crystal	symmetry	theory	result
orthorhombic Cs₂Pd₃Se₄(001) surface	Fmmm, no. 69	r2SCAN+rVV10	surface energy σ 0.17 J/m2
CuHg2GaSe4	I-4	r²SCAN	ΔEf -0.41 eV/atom